{"formula": "the gas-phase protolysis MoF5 + HCOOH → Mo(HCOO)F4 + HF", "xc": "PW6B95-D3(BJ)//ωB97X-D3(BJ)", "remark": "the same calculation in ωB97M-V missed its lab check on activation energies; a lower saddle may exist", "enthalpy of activation at 298 K (doublet pathway, from separated reactants) [kJ mol⁻¹]": -9.7}